First-principles data

r²SCAN run on trigonal FePd₃S₆Tl₂ (space group No. 164) finished: separation of the two highest valence bands in the VBM spin channel = 0.01 eV